First-principles data

PBEsol on HSE06 geometries gives Ca on Ga's site next to Mn on Ga's site in wurtzite GaN in P63mc (charge 0, spin 3/2, about Cs symmetry, nucleus: Ga with 4 N at 1.92 to 1.97 Å, 3.23 Å from the atom with the most spin, mean of 2 alike) (remark: the isotropic part lacks core polarization) a ⁶⁹Ga isotropic hyperfine coupling of 35.3 MHz and an axial hyperfine coupling constant b of ⁶⁹Ga (with A∥ = a + 2b) of 2.61 MHz.